Calculated properties

- Pt7Pd [Fm-3m], at 12 GPa: PET-OMat-S (machine-learned potential) average volume per atom 14.8 Å³/atom
- NaCd2InS4 [Amm2]: HSE06 (remark: doubtful: it includes the strain energy of another functional's geometry) energy relative to the ordered I4̄2m structure 80.92 meV atom⁻¹
- GaAl₃P₃Bi [R3m, no. 160]: TPSS average volume per atom 23.2 Å³/atom
- NiZr₂HfSi₄ [Pm, no. 6]: MACE-MPA-0 (machine-learned potential) formation enthalpy -0.64 eV per atom
- Pt₅Co₂Ge₃Si₅ [R3m, no. 160]: PET-OMat-S (machine-learned potential) average volume per atom 16.5 Å³/atom
- CrAsSe₄ [C2/m, no. 12], parallel spin configuration: LDA net magnetic moment μ 0.30 Bohr magnetons per atom
- HfLiNaTeO₆ [R3, no. 146]: r2SCAN (remark: doubtful) hole effective mass (harmonic mean over directions) 4.376 m0
- TaNb5N6 [R3]: PBEsol average DOS within approximately ±0.4 eV of the Fermi level 0.333 states/eV per atom